First-principles data

crystal, case, theory, remark, "log₁₀ of the first-order rate constant for reaction from the adsorbed state, in s⁻¹, at 400 °C"
α-cristobalite SiO2(101) with 4.9 single silanols per nm², "reaction O-Ni(iPr-amd)* + N2H4 → O-Ni(NHNH2)* + HiPr-amd (co-reactant's ligand exchange; following O-H* + Ni(iPr-amd)2 → O-Ni(iPr-amd)* + HiPr-amd; the grafted Ni is bonded to one O and one OH of the surface; iPr-amd = N,N'-diisopropylacetamidinato), 1.63 nm² cell", transition-state theory on ωB97M-V//r²SCAN+rVV10, r2SCAN+rVV10 missed its lab check on barriers; a higher saddle may lie on the way; a spin crossing wasn't calculated; the products lie above the transition state; the reference surface isn't in its lowest form; the reference surface relaxed to a lower form; the surface rearranged as it relaxed, 5.3